VMnAl2 (space group F-43m), (110) surface, 12.4 Å film; DFT (r2SCAN) (remark: doubtful); net magnetic moment: 0.2 μB per atom
hexagonal Pt5In (space group P-62m); DFT (PBEsol); density of states within about 0.4 eV of the Fermi level: 1.002 states/eV per atom
orthorhombic TlF (space group Pbcm); GLLB-SC; theoretical band gap: 4.9 eV
tetragonal Ta2NbW5(100) surface (space group I4/mmm), slab thickness = 9.0 Å; hybrid DFT (HSE06) (remark: doubtful); density of states within about 0.2 eV of the Fermi level: 0.445 states/eV per atom
orthorhombic HfMoGe (space group Pnma); LAK; density of states within about 0.4 eV of the Fermi level: 0.390 states/eV per atom
rhombohedral Sc2C3N6 (space group R-3c), Ge_C, sublattice concentration 1/12; DFT (r2SCAN); substitution energy: 2.9 eV
rhombohedral RbAu3Si (space group R3m); SevenNet-0 (machine-learned potential); formation energy: -0.3 eV per atom
tetragonal NpIr2Si2(100) surface (space group P4/nmm), slab thickness = 8.2 Å; DFT (LDA) (remark: not the ground state); work function: 4.6 eV